According to optB88-vdW//rev-vdW-DF2, the reaction BH3* → BH2* + H* on Ru(0001) precovered with 1.3 hfac per nm² (1.59 nm² cell, hfac: hexafluoroacetylacetonate) (remark: the same calculation in rev-vdW-DF2 missed its lab check on clean surfaces' barriers) has an activation energy from the adsorbed reactant of 0.33 eV and an E$_{TS}$ − E(separately adsorbed products) of 0.19 eV.
According to RPBE//rev-vdW-DF2, the surface step Rh(CF$_3$C(O)CC(CF$_3$)O)(CO)$_2$* → Rh(CO)$_2$* + CF$_3$C(O)CC(CF$_3$)O* on the Rh(100) surface (remark: only an estimate, as no saddle converged) has an activation energy from the adsorbed reactant of 0.62 eV.
According to RPBE//rev-vdW-DF2, the reaction Ir(Me-amd)(CO)2* → Ir(Me-amd)(CO)* + CO* on Ir(111) precovered with 15.5 Zn per nm² (1.61 nm² cell, Me-amd: N,N'-dimethylacetamidinate) (remark: the reactant is unbound in this method, so this means little) has an activation energy from the adsorbed reactant of 1.26 eV.